First-principles data

With TM, we obtain for Sn2PbP2Se6 (P-3) (remark: doubtful: the cell isn't fully relaxed) a hole eff. mass (directional harmonic avg.) of 0.222 m_e and a mixing energy relative to Sn3P2Se6 and Pb3P2Se6 in the P-3 structure of 7.200 meV/atom.

With TPSS, we obtain for stibnite Sb2S3 (Pnma) a hole eff. mass (directional harmonic avg.) of 0.814 m_e.

Calculations on SrCaS2 (I41/amd) with vdW-DF-C09 yield a hole eff. mass (directional harmonic avg.) of 0.484 m_e.

With rSCAN, we obtain for CdInGaGeN4 (I-4) a hole eff. mass (directional harmonic avg.) of 0.275 m_e and a mixing energy relative to CdIn2GeN4 and CdGa2GeN4 in the I-42m structure of -6.531 meV/atom.

Calculations on a free-standing 2D crystal of In3GaSe4 (Cm) (N = 2 layers) with DFT (LDA) yield a hole eff. mass (directional harmonic avg.) of 2.336 m_e.

Calculations on Mo2SeTe3 (Cm) with v2-sregTM yield a hole eff. mass (directional harmonic avg.) of 1.429 m_e.

With DFT (LDA), we obtain for a sheet of HfTeSe4 (P2/m) (1 layer) a hole eff. mass (directional harmonic avg.) of 0.223 m_e.

Calculations on BeAg2SnTe3S (P1) with DFT-PBEsol yield a hole eff. mass (directional harmonic avg.) of 0.205 m_e and a mixing energy relative to BeAg2SnS4 and BeAg2SnTe4 in the I-4 structure of 15.04 meV/atom.

With DFT-PBEsol, we obtain for Ra2AsI (R-3m) (remark: doubtful) a hole eff. mass (directional harmonic avg.) of 1.120 m_e.

With TM, we obtain for ZrTeSe4 (C2/m) a hole eff. mass (directional harmonic avg.) of 0.211 m_e.

With r2SCAN+D3(BJ), we obtain for Mo3S2Se3Te (Cm) a hole eff. mass (directional harmonic avg.) of 0.931 m_e.

With DFT-r2SCAN, we obtain for Li2Ba2ThS5 (C2/m) a hole eff. mass (directional harmonic avg.) of 0.761 m_e.

With HSE06+D3, we obtain for Mg2Al2Se3Te2 (P-3m1) (remark: doubtful: two programs disagree under rVV10) a hole eff. mass (directional harmonic avg.) of 0.661 m_e.

Calculations on K2CdGeSe4 (I-42m) with DFT-r2SCAN yield a hole eff. mass (directional harmonic avg.) of 0.947 m_e.

With DFT-HSE06, we obtain for Al3GaTeSeS2 (Pm) a hole eff. mass (directional harmonic avg.) of 0.948 m_e.

With r2SCAN+SOC, we obtain for Sr6SeTe5 (C2/m) a hole eff. mass (directional harmonic avg.) of 0.363 m_e.